Crystal, Case, Method, Remark, Shortest Si–Ta bond length between adsorbate and surface [Å], Shortest H–Ta bond length between adsorbate and surface [Å], Carbon–hydrogen bond length in the adsorbate [Å], Carbon–silicon bond length in the adsorbate [Å], Longest intra-adsorbate Si-H bond length [Å]
"CH₃-precovered (7.9 nm⁻²), Si-terminated TaSi₂(101̄2) with adsorbed SiH₃CH₃", 1.53 nm² of surface per periodic cell, rev-vdW-DF2, the surface itself rearranges; the layer rearranges into a lower form than its reference; an adsorbed state may be short-lived, 2.73, 1.83, 1.10, 1.91, 1.87